First-principles data

| Crystal | Symmetry | Case | Functional | Surface energy [J/m^2] |
|---|---|---|---|---|
| YBO3 (yttrium borate) | P21/c | (100) surface plane | r2SCAN+rVV10 | 1.0 |
| NbSe2Cl2 | P-1 | (001) surface | r2SCAN+rVV10 | 0.1 |
| Sc2OsZn | Fm-3m | (111) surface plane | r²SCAN | 1.6 |
| NiSnO3 (nickel stannate) | R-3 | (10-17) surface plane | r2SCAN+U | 1.2 |
| Mg5Te4S | I-4 | (310) surface | r2SCAN+rVV10 | 0.6 |
| In3Al8Sb12As | P1 | (001) surface plane | r²SCAN | 0.5 |
| orthorhombic lanthanum indate | - | (001) surface plane | r²SCAN | 1.2 |
| LiPdCu | P4mm | (102) surface | r²SCAN | 1.3 |
| YMg8Cu4 | I4/mmm | (100) surface plane | r²SCAN | 1.0 |
| AgCu2SbTe4 | I-42m | (312) surface plane | r2SCAN+rVV10 | 0.5 |
| BaGa2As2 | P21/c | (100) surface plane | r2SCAN+rVV10 | 0.7 |
| Sc8Ti9InB36 | R-3m | (01-12) surface plane | r²SCAN | 2.6 |